Simulation summary

Ga5As4Sb [#166], in the unit cell of In5As4Sb | GGA-PBEsol (remark: doubtful) | DOS within ~0.2 eV of EF: 0.473 states/eV per atom
TaW4V4 [#139] | r²SCAN | DOS within ~0.2 eV of EF: 0.953 states/eV per atom | isotropic shear modulus μ (Hill approximation): 56.62 GPa | Young's modulus (Voigt–Reuss–Hill average): 157.8 GPa | elastic modulus C11: 366.3 GPa | elastic modulus C12: 187.3 GPa | elastic modulus C13: 186.4 GPa
Ti3Ru2Cu [#123] | LDA (VWN) | DOS within ~0.2 eV of EF: 0.732 states/eV per atom
CoNi2CuSn4 [#156] | HISS | DOS within ~0.2 eV of EF: 0.395 states/eV per atom
anti-CdI2-type dititanium oxide | vdW-DF3-opt2 | DOS within ~0.2 eV of EF: 0.352 states/eV per atom | mean carrier speed at the Fermi energy: 3.902 10⁵ m/s
GeInGaTe4, sheet | DFT-LDA | DOS within ~0.2 eV of EF: 0.312 states/eV per atom
EuPtAl2 [R3m] | HSE12s (remark: doubtful) | DOS within ~0.2 eV of EF: 0.390 states/eV per atom
Ti2MoNi [#225] | HSE | DOS within ~0.2 eV of EF: 0.318 states/eV per atom | mean carrier speed at the Fermi energy: 5.322 10⁵ m/s
TiZrCN [#160], -1.6% [1-100] uniaxial strain | r²SCAN | DOS within ~0.2 eV of EF: 0.292 states/eV per atom | mean carrier speed at the Fermi energy: 6.802 10⁵ m/s | strain energy per atom: 4.051 meV per atom | axial stress under uniaxial loading (tensile positive): -7.188 GPa
MnFe [#187], P-6m2 atomic arrangement with 64% mixed pairs | GGA-PBEsol (remark: doubtful) | DOS within ~0.2 eV of EF: 1.076 states/eV per atom | electron spin polarization in an energy window around EF: 16.47 % | maximum spin magnetic moment on a single atom: 0.914 Bohr magnetons
VCu3 [#194] | HSE (remark: not the ground state) | DOS within ~0.2 eV of EF: 0.338 states/eV per atom | electron spin polarization in an energy window around EF: 0.69 % | isotropic shear modulus μ (Hill approximation): 42.71 GPa | Young's modulus (Voigt–Reuss–Hill average): 113.9 GPa | maximum spin magnetic moment on a single atom: 2.464 Bohr magnetons | ΔE relative to Fm-3m: -192.4 meV per atom
MgSc2TiO [#123] | vdW-DF-C09 | DOS within ~0.2 eV of EF: 0.737 states/eV per atom
Au3BiTe4 [#139] | TM (remark: doubtful) | DOS within ~0.2 eV of EF: 0.563 states/eV per atom
PtIrGeSi [#6], +1.5% (010) biaxial strain, out-of-plane dimension fixed | r²SCAN | DOS within ~0.2 eV of EF: 0.153 states/eV per atom | strain energy per atom: 9.282 meV per atom | average of the two in-plane principal stresses (tension taken as positive): 6.381 GPa
Y2TiCoSi2 [#115] | GGA-PBEsol | DOS within ~0.2 eV of EF: 0.977 states/eV per atom | electron spin polarization in an energy window around EF: 9.59 % | maximum spin magnetic moment on a single atom: 0.204 Bohr magnetons
A15 Nb3Ir, +2.4% biaxial strain parallel to (111) | vdW-DF2 | DOS within ~0.2 eV of EF: 0.760 states/eV per atom
ZrCo3Ge2Si2 [#6] | GGA-PBEsol | DOS within ~0.2 eV of EF: 0.687 states/eV per atom
NbW2S2Se4 [#156] | BEEF-vdW | DOS within ~0.2 eV of EF: 0.426 states/eV per atom
Bi2RuTiO6 [#12], under 8 GPa pressure | GGA-PBEsol | DOS within ~0.2 eV of EF: 0.365 states/eV per atom
Pt6ZnSb [#123] | DFT-LDA | DOS within ~0.2 eV of EF: 0.547 states/eV per atom
Ru2Ga2Ge [P-3m1], on the lattice of Co2Ga2Ge | AM05 | DOS within ~0.2 eV of EF: 0.411 states/eV per atom
Fe2PtCu2Ni2 [C2/m] | r²SCAN | DOS within ~0.2 eV of EF: 0.692 states/eV per atom | electron spin polarization in an energy window around EF: -57.84 % | maximum spin magnetic moment on a single atom: 3.163 Bohr magnetons
Au2AgCu2Zn2 [C2/m] | r²SCAN | DOS within ~0.2 eV of EF: 0.272 states/eV per atom
PbCu3Te2Se2 [Fmm2] | DFT-LDA | DOS within ~0.2 eV of EF: 0.511 states/eV per atom